DFT results

1. HfMo2 (P63/mmc): DFT-r2SCAN B_0 204 GPa
2. Rb2PdSe6 (P42/m): r2SCAN+rVV10 ΔH_f -0.61 eV/atom
3. La2CuGaO6 (I4/m): DFT-r2SCAN max. atomic moment 0.99 μ_B, μ_0M_s 0.00 T, energy change from FM to the most stable non-FM ordering -64.9 meV per magnetic atom
4. SrCaSi (Pnma), gap: HSE06, wavelength: 589, thickness: 500: r2SCAN with independent particles and HSE06's gap, where absorption reaches 1 per μm E(α = 1 μm⁻¹) 0.90 eV
5. Gd4N2Se3 (C2/m): DFT-r2SCAN magnetic moment per atom 0.00 μ_B/atom
6. CsAg3Se2 (C2/m): a fit to the RPA's screening (on r2SCAN's bands) screening parameter μ 1.25 Å⁻¹
7. CsLiPtSe3 (P21/m): vdW-DF-cx magnetic moment per atom 0.00 μ_B/atom
8. Ti4Sb3 (I-43d): DFT-PBE ρ 6.67 g/cm3, formation energy ΔE_cp relative to the most competing phases 22 meV per atom, cohesion energy 4.64 eV/atom, DOS at E_F 0.97 per eV per atom